First-principles data

(101)-oriented α-cristobalite SiO2 with 4.9 single surface silanol groups per square nanometer, etch step (*O)3Si(CH3) + HCl(g) → (*O)3SiCl + CH4(g) (HCl replacing CH3), in-plane cell area of 1.63 nm²
functional: RPBE//r²SCAN+rVV10
remark: r2SCAN+rVV10 missed its lab check on barriers
E_act (adsorbed reactants → TS): 2.17 eV
barrier height relative to the separated reactants: 2.10 eV
backward barrier from the surface-bound products: 2.88 eV

borophosphosilicate glass with three B and two P to 14 Si (modelled as Si28B6P4O75), reaction B-O + H2 → B-H + H-O of one molecule with one B-O bond, at one 1.37 Å bond picked for a low transition state, with the attacked B bonded to 3 O, and the leaving O to 1 B and 1 Si at an angle of 129° to the bond
functional: PBE0-D3(BJ) on r²SCAN+rVV10 geometries
remark: not checked against measurements; the glass is a bond-switching model
insertion energy of the intact molecule from the gas phase to a site beside the bond in the empty glass: 0.36 eV

TaBr adsorbed on Si-terminated TaSi2(10-12)
functional: r²SCAN+rVV10//rev-vdW-DF2
remark: the same calculation in rev-vdW-DF2 missed its lab check
ΔE_f (vs. Ta(s), HBr(g), H2(g)): -1.97 eV

Si3N4/Al0.25Ga0.75N structure with polar interfaces, mean line of the regular N atoms inside the amorphous Si3N4 in a stack
functional: PBEsol on HSE06 geometries
remark: one small model of the interface
SD of the initial-state N 1s CLS over atomic sites: 0.32 eV

nickel interstitial in amorphous Si3N4, for q = 0, averaged over cells with only the lowest-energy site of each counted
functional: r2SCAN
remark: not checked against measurements; a learned potential made the glass; the guest binds to a flaw of the glass in some cells
E_sol (ref. bulk Ni): 0.99 eV
insertion energy relative to an isolated Ni atom: -3.60 eV

non-crystalline InGaZnO4 formed by cooling at 3 kelvin per picosecond, In atom (bonded to 6 O; 3.93 Å from the defect) at an O vacancy holding one H (charge +1; as H on metal; the missing O was bonded to 3 In; nearest metals In at 1.9 Å, In at 2.2 Å, In at 2.3 Å, Ga at 2.9 Å and Ga at 3.5 Å)
functional: r2SCAN
remark: not checked against measurements; a learned potential made the glass; without the cell's charged background, about 0.2 eV higher per unit of positive charge; with the core hole its sign may differ
initial-state In 1s core-level shift (CLS) from the mean In binding energy in the defect-free film: 0.00 eV
initial-state chemical shift of the In 1s XPS binding energy from the same atom's defect-free value: -0.03 eV

wurtzite GaN (P63mc), Rh on Ga's site, net spin 1 μB at charge +1 and 2 μB at charge 0
functional: HSE06 + one-dimensional multiphonon theory
remark: from an extrapolated curve; other routes probably dominate; such values missed their lab check badly, and real capture can be far faster
direct nonradiative multiphonon electron capture cross section at T = 300 K, initial charge state +1: 3.2e-19 cm²
direct nonradiative multiphonon electron capture cross section at T = 150 K, initial charge state +1: 1.6e-19 cm²
direct nonradiative multiphonon electron capture cross section at T = 450 K, initial charge state +1: 9.9e-19 cm²
electron trapping coefficient at 300 K via direct multiphonon emission, trap charge state +1 prior to capture: 8.3e-12 cm³/s
local Arrhenius activation energy of the electron-capture cross-section σ_n at about 300 K, trap charge +1 before capture: 0.06 eV

isolated neutral Be–Ba atom pair, lowest of the calculated electronic states
functional: scalar-relativistic r²SCAN
energy difference ΔE between the second-lowest and lowest electronic configurations found at a separation of 1.2 Å: 0.05 eV
energy difference ΔE between the second-lowest and lowest electronic configurations found at a separation of 1.3 Å: 0.02 eV
energy difference ΔE between the second-lowest and lowest electronic configurations found at a separation of 1.4 Å: 0.01 eV
energy difference ΔE between the second-lowest and lowest electronic configurations found at a separation of 1.5 Å: 0.05 eV
energy difference ΔE between the second-lowest and lowest electronic configurations found at a separation of 1.6 Å: 0.13 eV
energy difference ΔE between the second-lowest and lowest electronic configurations found at a separation of 1.8 Å: 0.40 eV

Al3Lu (Pm-3m), interstitial Lu, having pushed one Al off its site
functional: LAK + defect scattering theory
remark: not checked against measurements; less reliable, as a host atom has left its site; another form may be the real one
specific residual resistivity (dilute limit): 28.6 μΩ cm per at.%

Ru(0001) (clean surface), C atom (in C4H10NSi; bonded to 2 H, N and C; one of 2 alike) of reacted SiH3(NEt2) (split into C4H10NSi (on Ru) and 3 × H (on Ru)), areal coverage of 0.99 per square nanometer
functional: r²SCAN on r²SCAN+rVV10 geometries
remark: other products may be lower
ground-state QTAIM charge of C: 0.31 e
final-state Bader charge of C, including the core-hole charge: -0.75 e
Bader electrons gained by the adsorbate upon core-hole creation (overestimates the charge transfer): 0.63
initial-state C 1s CLS range over like atoms (max − min): 0.12 eV

AlMe3 adsorbed on fluorinated bixbyite In2O3(111), with 10.1 F per nm², adsorbed without dissociation, 0.56/nm²
functional: r²SCAN+rVV10
remark: partly dissociated, with a bond stretched by over 18%; one of several forms of this termination; at best metastable, as a reacted form is lower in r2SCAN+rVV10
closest bonding distance of adsorbate C to surface In: 2.21 Å
closest bonding distance of adsorbate Al to surface F: 1.76 Å
maximum adsorption-induced Al–C bond length change: 0.481 Å

surface reaction RhCl(CO)2_ads → Rh(CO)2_ads + Cl_ads on Rh(111) with 6.0 × 10¹⁴ cm⁻² of preadsorbed O, A = 1.01 nm²
functional: r²SCAN+rVV10//rev-vdW-DF2
remark: the same calculation in rev-vdW-DF2 missed its lab check on clean surfaces' barriers; the barrier may be too high, as the path starts above the reactants' lowest state; the layer rearranges into a higher form than its reference, and a lower one may exist; the slab's lower magnetic state isn't used
reaction barrier measured from the adsorbed reactant: 0.69 eV
TS energy vs. gas-phase reactant: -2.25 eV
E_TS(covered) − E_TS(clean), both relative to the gas phase: 1.63 eV

a-HfO2 (6.7 OH/nm²), reaction OH* + BuPO3H2 → O2P(OH)Bu* + H2O (BuPO3H2 = butylphosphonic acid), surface cell area 1.19 nm², p = 10 Pa
functional: transition-state theory on HSE06-D3(BJ)//r²SCAN+rVV10
remark: r2SCAN+rVV10 missed its lab check on sticking probabilities; a higher saddle may lie on the way; a lower path may exist; one patch of a glass that a learned potential made; with estimated vibrations
log10 of the net rate per site in s⁻¹ at 150 °C, ignoring competing reactions: 4.3
log10 of the net rate per site in s⁻¹ at 250 °C, ignoring competing reactions: 4.3
log10 of the net rate per site in s⁻¹ at 350 °C, ignoring competing reactions: 4.3
log10 of the net rate per site in s⁻¹ at 450 °C, ignoring competing reactions: 4.2

5-fold site of α-AlF3(01-12), reaction Al(C2H5)* + F* + Zn(C2H5)2(g) → Al(C2H5)2* + ZnF(C2H5)(g) at a top Al atom (originally bonded to 5 F), cell area 1.92 nm²
functional: r²SCAN+rVV10
remark: not checked against measurements; a state may be metastable
ligand-uptake reaction energy: 2.79 eV

coherent rutile TiO2/GeO2 multilayer with periodic (100) stacking, 2 and 2 cation planes in turn, stress-free, space group Pmn21
functional: DD-PBE0 on r²SCAN+rVV10 geometries
remark: not checked against measurements
computed band gap: 3.28 eV

SiO2 on Si0.5Ge0.5(001) strained to Si, Si atom (bonded to 3 O at 1.64 Å and 1 Ge at 2.46 Å; 1.4 Å into the amorphous SiO2 from the interface) in a stack
functional: HSE06
remark: one small model of the interface; the alloy is an ordered stand-in
ground-state intrinsic atomic orbital (IAO) charge on the silicon atom: 1.51 e

HCOOH on clean Ir(111), adsorbed without dissociation, 0.98/nm²
functional: r²SCAN+rVV10
closest bonding distance of adsorbate O to surface Ir: 2.16 Å
maximum adsorption-induced C–O bond length change: -0.048 Å
maximum adsorption-induced O–H bond length change: 0.037 Å
maximum adsorption-induced C–H bond length change: -0.005 Å

TaN(10-11) surface reaction C2H4* → CH2CH* + H* (ε phase, N-terminated slab)
functional: rev-vdW-DF2
remark: this method missed its lab check
reaction barrier measured from the adsorbed reactant: 0.74 eV
TS energy vs. gas-phase reactant: -1.32 eV

(0001)-oriented α-Al2O3 with a hydroxylated surface, 15.3 bridge-bonded OH per nm², reaction O-H* + O-HfCl3* → (O)2HfCl2* + HCl (later ligand exchange; following O-H* + HfCl4 → O-HfCl3* + HCl; the grafted Hf is bonded to one O and two OH of the surface), surface supercell of 1.37 nm²
functional: ωB97M-V//r²SCAN+rVV10
remark: r2SCAN+rVV10 missed its lab check on barriers; a lower path may exist
energy barrier: 1.87 eV
reverse barrier from an intermediate: 0.89 eV
effective energy barrier including the desorption step (largest climb from any state to any later state): 2.20 eV

Bi-doped anatase TiO2 with 2 Bi substituting for Ti and 1 oxygen vacancy per 12 formula units, lowest-energy configuration found, zero stress, space group P1, axes of the ideal anatase cell with a ≤ b
functional: PBEsol on r²SCAN+rVV10 geometries
remark: this method missed its lab check; the anatase cell is partly reconstructed
aa component of the electronic dielectric tensor: 6.12
clamped-ion permittivity along the b axis: 6.26
ε_∞ (E ∥ c): 5.85

gas-phase ligand exchange Ru(C2H5)Cp(CO)2 + AlH(CH3)2 → RuHCp(CO)2 + Al(C2H5)(CH3)2
functional: transition-state theory with Eckart tunneling on r²SCAN-D4//ωB97X-D3(BJ)
remark: not checked against measurements
log10 of the high-pressure-limit rate constant (cm³ molecule⁻¹ s⁻¹) at 100 °C: -30.3
log10 of the high-pressure-limit rate constant (cm³ molecule⁻¹ s⁻¹) at 200 °C: -27.2
log10 of the high-pressure-limit rate constant (cm³ molecule⁻¹ s⁻¹) at 300 °C: -25.2
log10 of the high-pressure-limit rate constant (cm³ molecule⁻¹ s⁻¹) at 400 °C: -23.7

monoclinic ZrO2 (P21/c), vacancy of O, on the O site with 4 Zr neighbours at a mean 2.21 Å, net spin 0 μB at charge 0 and 1 μB at charge -1
functional: HISS
remark: this method missed its lab check
(-/0) charge transition level above the VBM: 5.74 eV
(-/0) charge transition level below the CBM: 0.40 eV

La on Hf's site in a stack of monoclinic HfO2(010) between TiN(001) electrodes with 7.5 more O per nm², within the monoclinic HfO2 layer, d = 3.0 Å from the electrode's outermost plane, interface 1, 7 O neighbours, 9.4×10¹³ cm^-2
functional: HSE06
remark: one site in one model; includes another atom's leaving its site; includes a wider rearrangement of the stack; a hybrid's energy for a metal is a doubtful reference; not checked against measurements
energy of formation with respect to double hexagonal close-packed lanthanum and hexagonal close-packed hafnium, with the Fermi level set by the electrode: 1.49 eV

NH2N on Mo/N-terminated β-Mo2N(001)
functional: RPBE//rev-vdW-DF2
remark: the same calculation in rev-vdW-DF2 missed its lab check
formation energy w.r.t. NH3(g) + H2(g): 1.26 eV